{"formula": "Ca2CuGe2", "sg": "C2/m", "case": "(010) surface, 6.5 Å film", "xc": "PBEsol", "work function [eV]": 3.63}
{"formula": "(11-20)-oriented IrCo3 surface", "sg": "P-6m2, No. 187", "case": "3.9 Å film", "xc": "PBEsol", "work function [eV]": 4.63}
{"formula": "(001)-oriented Mn2Pd3 surface", "sg": "I4/mmm, No. 139", "case": "15.5 Å film", "xc": "PBEsol", "remark": "not the ground state", "work function [eV]": 4.72}
{"formula": "(101)-oriented Ti4GeSi surface", "sg": "P4/mcc, No. 124", "case": "7.7 Å film", "xc": "HSE06", "work function [eV]": 3.56}
{"formula": "(100)-oriented PdZrAs2 surface", "sg": "P4/nmm, No. 129", "case": "7.7 Å film", "xc": "optB88-vdW", "work function [eV]": 4.79}
{"formula": "(010)-oriented Sr3Zn2Sn4 surface", "sg": "C2/m, No. 12", "case": "9.3 Å film", "xc": "PBEsol", "work function [eV]": 3.37}
{"formula": "YScAsTe", "sg": "R3m", "case": "(11-20) surface, 8.0 Å film", "xc": "r²SCAN", "work function [eV]": 3.44}
{"formula": "(11-20)-oriented ScIn2AlN4 surface", "sg": "R3m, No. 160", "case": "6.3 Å film", "xc": "WC", "work function [eV]": 4.44}
{"formula": "(10-11)-oriented Pt7Ag6 surface", "sg": "R-3m, No. 166", "case": "9.0 Å film", "xc": "HSE06", "work function [eV]": 4.46}
{"formula": "(100)-oriented ZnIn2GeN4 surface", "sg": "I-42m, No. 121", "case": "7.1 Å film", "xc": "LDA", "work function [eV]": 6.05}
{"formula": "(110)-oriented FeZn2 surface", "sg": "Cmcm, No. 63", "case": "10.2 Å film", "xc": "r²SCAN", "work function [eV]": 4.44}
{"formula": "NiBi2", "sg": "Pa-3", "case": "(110) surface, 9.2 Å film", "xc": "vdW-DF3-opt1", "work function [eV]": 4.21}